{"formula": "monoclinic HfCd4SiO8", "sg": "P2/m", "xc": "SevenNet-l3i5+D3(BJ) (machine-learned potential)", "bulk modulus [GPa]": 155}